We ran r²SCAN+rVV10 on a surface O atom (bonded to Si, and to Si of the adsorbate; 0.1 Å above the adsorbate-free surface's top heavy atom) beside the adsorbed product of the step O-SiH(NMe2)2* + NH3 → O-SiH(NH2)(NMe2)* + HNMe2 (earlier: SiH(NMe2)3 binds at O-H and loses NMe2 as HNMe2) on α-cristobalite SiO2 (101) with silanol number α_OH = 4.9 nm⁻² (single silanols) (coverage 0.61 per nm²) (remark: the product may have lower forms) and found that its O–Si bond length is 1.60 Å and its length of the O-Si bond to the adsorbed species is 1.61 Å.